[r2SCAN+rVV10 with HSE06 band edges] BiSb7Te12 [C2/m], Te antisite on the Bi site, in the growth that favours it most (remark: further charges may be stable): defect formation energy at mid-gap = 0.57 eV
[DFT-r2SCAN] ZnBeSi2N4 [I-4], (102) surface plane, ZnBeSi2N3-terminated, with N beneath, from the bulk band edges: IP = 6.60 eV
[r2SCAN+rVV10] KLi2(OH)3 [P21/m], (100) surface, ending in H over O, from the bulk band edges: IP = 4.93 eV
[r2SCAN with HSE06 band edges] Y3CuSiS7 [P6_3], Zr dopant on an Y site (remark: further charges may be stable): ε(0/+1) − Ev = 1.98 eV, Ec − ε(0/+1) = 0.77 eV
[r2SCAN+rVV10] Au3(AsF6)2F6 [P2_1/c]: depth of the monolayer conduction band minimum below the vacuum level = 8.15 eV, net moment μ_net of the free-standing layer = 0.00 μB per formula unit, layer thickness between outermost atomic planes = 8.26 Å, bulk interlayer spacing = 7.62 Å, closest interlayer contact distance = 2.68 Å
[r2SCAN+rVV10] stannite Cu2HgSiTe4, (110) surface plane, terminated by half a plane of Cu, with Te beneath: mean in-plane tensile surface stress = 0.2 N/m
[DFT-HSE06] baddeleyite (zirconia), complex of F in an interstitial position and a Ga dopant on a Zr site (remark: the host may rearrange around F_i(0); F_i can rearrange into a lower defect): binding energy Eb (neutral pair from neutral constituents, > 0 is attractive) = 2.23 eV
[DFT-HSE06] GaN (gallium nitride), complex of F in an interstitial position and a Cd dopant on a Ga site (remark: Cd_Ga–F_i can rearrange into a lower defect): net spin magnetic moment ms at defect charge -1 = 1 μB, net spin magnetic moment ms at defect charge -2 = 0 μB
[DFT-r2SCAN] orthorhombic bismuth vanadate, (010) surface plane, terminated by 2 O, with Bi beneath: surface relaxation Δz of the outer O atoms (relative to the slab center, outward positive) = -0.02 Å
[DFT-r2SCAN] ZrSiO4 (zirconium silicate) [I4_1/amd], Ge_i diffusion, zircon-type, net charge +4 (remark: r2SCAN's barrier changed by +0.51 eV from the smaller supercell to the larger, so it may not be converged in the cell's size): E_mig along [0 0 1] = 1.27 eV, upper bound to the energy barrier for migration in three dimensions = 2.33 eV
[r2SCAN with HSE06 band edges] CuNb3O8 [P2_1/c], Nb monovacancy, site 4e at 0.25 0.75 0.42 (remark: further charges may be stable): PL band width W(300 K) for hole capture by the -5 state = 0.27 eV
[DFT-r2SCAN] AgCuIn2S4 [I-42m], (103) surface plane, terminated by half a plane of Ag, with S beneath, from the bulk band edges: IP = 5.31 eV
[DFT-r2SCAN] Cu5O2(AsO4)2 [P-1], (111) surface plane, O-terminated, with O beneath, from the bulk band edges: IP = 7.38 eV
[DFT-HSE06] Al2CS [P-4m2], C vacancy: ε(+2/+4) − Ev = 0.16 eV, Ec − ε(+2/+4) = 1.03 eV
[DFT-HSE06] MgHgSe2 [P3m1], F on Se's site, site 1b at 1/3 2/3 0.11: ε(0/+1) − Ev = 1.15 eV, Ec − ε(0/+1) = 0.00 eV
[r2SCAN+U] Y2Mo0.5Mn1.5O7 [Fd-3m], random alloy: mean nearest-neighbour Mo–O distance = 1.96 Å, mean nearest-neighbour Mn–O distance = 1.95 Å